r²SCAN predicts that YCoIr (space group Imma, #74) has a magnetic moment of 0.6 μB per atom.
r²SCAN+U gives lukechangite Na₃Ce₂(CO₃)₄F a magnetic moment of 0.1 μB per atom.
r²SCAN predicts that Cs2KCuF6 (space group Fm-3m) has a magnetic moment of 0.0 μB per atom.
r²SCAN gives V₂FePt₃ (space group Cmmm, #65) a magnetic moment of 0.0 μB per atom.
r²SCAN+rVV10 predicts that K₂SrNpS₄ (space group P2/m, #10) has a magnetic moment of 0.4 μB per atom.
r²SCAN+U predicts that In₂UMoO₈ (space group Cmmm, #65) has a magnetic moment of 0.0 μB per atom.
r²SCAN gives LaY₂In₂ (space group P1̄, #2) a magnetic moment of 0.0 μB per atom.
r²SCAN predicts that Hf₂Co₅B₄ (space group Fmmm, #69) has a magnetic moment of 0.0 μB per atom.
r²SCAN predicts that CrMnRu₄Ga₂ (space group P4/mmm, #123) has a magnetic moment of 0.0 μB per atom.
r²SCAN+U+rVV10 predicts that Cs2KMoBr6 (space group Fm-3m) has a magnetic moment of 0.0 μB per atom.
r²SCAN+U predicts that KMnNpO6 (space group P312) has a magnetic moment of 0.3 μB per atom.
r²SCAN gives Ce₂Pd₉Sb₃ (space group Cmcm, #63) a magnetic moment of 0.0 μB per atom.
r²SCAN gives MoCrRuPt (space group Pmmm, #47) a magnetic moment of 0.4 μB per atom.
r²SCAN+U predicts that LuNiO₃ (space group Imma, #74) has a magnetic moment of 0.2 μB per atom.
r²SCAN gives Hf₄Fe₃Ru (space group P4/mmm, #123) a magnetic moment of 0.0 μB per atom.
r²SCAN+rVV10 gives RbRhNpSe₃ (space group P2₁/m, #11) a magnetic moment of 0.0 μB per atom.